DFT results

compound, system, functional, instantaneous Ek of H in the surface-normal direction at 1.93 fs [eV], instantaneous Ek of H in the surface-normal direction at 4.21 fs [eV], instantaneous Ek of H in the surface-normal direction at 7.22 fs [eV], instantaneous Ek of H in the surface-normal direction at 11.19 fs [eV], instantaneous Ek of H in the surface-normal direction at 17.86 fs [eV]
"Si(110) with H beyond one per top Si atom, the excess being 3.2 per nm²", "recoil ejection of H from the surface, outermost H atom with 1 H-Si bond to the surface, 4.327 eV recoil along the outward surface normal, 1.25 nm² cell, 0 K, single trajectory", r2SCAN molecular dynamics, 3.51, 2.07, 0.97, 0.50, 0.26